With DFT-HSE06, we obtain for neutral selenium on the sulfur site in Cd2SSe4Zn3 (C2) (40-atom cell, from the pure elements) a formation energy of 0.13 eV. With vdW-DF-cx, we obtain for Cd3Se2Te (I-4m2) a computed widest gap near the Fermi level of 0.326 eV and a computed gap between filled and empty levels of 0.326 eV. With r²SCAN-L, we obtain for a copper-for-silicon substitution in HfPtSi (Pnma) (1 in 8) (remark: doubtful: it includes the strain energy of another functional's geometry) a substitution energy of 1.54 eV. With DFT-r2SCAN, we obtain for neutral argon at an interstitial site in Na3O4Pu (Fmmm) (32-atom cell) a net spin moment of the cell of 12 μB and a largest spin moment on one atom of 3.343 μB. With DFT-PBEsol, we obtain for a nickel-for-copper substitution in Cu4PdYb (F-43m) (1 in 16) a density of states within about 0.4 eV of the Fermi level of 2.392 states/eV per atom. With mTASK, we obtain for SSb6Se6Te2 (Cm) a computed band gap of 0.76 eV. Calculations on the (11-20) face of AsClSr2 (R-3m) (11.1 Å film) with r²SCAN+D3(BJ)+SOC yield an ionization potential of 3.51 eV. Calculations on a cadmium-for-calcium substitution in Ag3CaSr (Cmcm) (1 in 6) with DFT-r2SCAN yield a lattice constant a of 3.899 Å, a lattice constant b of 28.01 Å, a lattice constant c of 4.704 Å, a mean distance from the doped site to its 7 nearest neighbours of 3.049 Å and a change in volume per atom of -3.991 %. With DFT-r2SCAN, we obtain for a zinc-for-silver substitution in AgAl6Sr (P4/mmm) (1 in 4) a substitution energy of 0.22 eV. Calculations on the (1 1 0) face of Al5CuMn4 (P4/mmm) (5.8 Å film) with DFT-PBEsol yield a net magnetic moment of 1.08 μB per atom. With DFT-HSE06, we obtain for C7Hf2Ta5 (R-3m) a density of states within about 0.4 eV of the Fermi level of 0.224 states/eV per atom. Calculations on a neutral Pd-on-V antisite in VPd2NiGe2 (P-4m2) (24-atom cell, from the pure elements) with DFT-PBEsol yield a formation energy of -1.33 eV.